When the (010) surface of beta-NaFeO2-type lithium gallium disulfide (7.9 Å film) is calculated with GGA-PBEsol, the average nearest-neighbor distance ⟨d$_{NN}$⟩ is 2.271 Å, the film thickness (nucleus to nucleus) is 6.548 Å and the smallest interatomic separation is 2.154 Å.